Simulation summary

Compound, Space group, System, Functional, Remark, Result
Zr2Ag3, P4/nmm, "(100)-oriented surface, 3.5 Å thick layer", DFT (r2SCAN), -, work function 3.74 eV
CoNi3, R-3m, "(11-20)-oriented surface, 6.1 Å thick layer", DFT (PBEsol), -, surface energy 2.78 J/m²
NiCu5, P-3m1, "(10-10) surface, 4.3 Å film", PET-OMat-S (machine-learned potential), -, surface energy 1.75 J/m²
PtAu5, Cmmm, "(010)-oriented surface, 11.9 Å thick layer", hybrid DFT (HSE06), -, calculated band gap 0.00 eV
lanarkite-type Pb2MoO5, -, "H at the O position (site 3 of 4), sublattice concentration 1/20", DFT (r2SCAN), doubtful: two programs disagree under PBEsol, largest spin moment on one atom 0.398 μB
Ti5Si3, P63/mcm, -, r2SCAN+D3(BJ)-ATM, -, density of states within about 0.4 eV of the Fermi level 0.624 states/eV per atom
Zr3S4Se2, P-3m1, "P substituting for Se, 1 in 14", HSE06+D3(BJ), doubtful: it includes the strain energy of another functional's geometry, substitution energy 2.70 eV
WTaAs3, C2/m, "(001)-oriented surface, 8.0 Å thick layer", PET-OMat-S (machine-learned potential), -, surface energy 1.07 J/m²
Zr5Ga2C3, C2/m, "Ta at the Zr position (site 1 of 3), sublattice concentration 1/15", r2SCAN+SOC, -, density of states within about 0.4 eV of the Fermi level 0.293 states/eV per atom
Zr5VRu4, P4/mmm, -, N12, not the ground state; doubtful, density of states within about 0.2 eV of the Fermi level 0.688 states/eV per atom
Mn2ZrWO8, Cmmm, "(010)-oriented surface, 10.5 Å thick layer", DFT (PBEsol), not the ground state, magnetic moment 0.67 μB per atom
Y3PdIn5, P-62m, -, DFT (PBEsol), -, formation energy -0.66 eV per atom